Crystal, Symmetry, Theory, Result
triclinic Ba₃Si₂B₆O₁₆, #2, r²SCAN+rVV10, ρ_calc 4.29 g/cm^3; formation energy with respect to competing phases -18 meV/atom; cohesive energy 6.71 eV atom⁻¹
cubic NiMg₃O₄, #221, r²SCAN+U, ρ_calc 4.38 g/cm^3; formation energy with respect to competing phases -5 meV/atom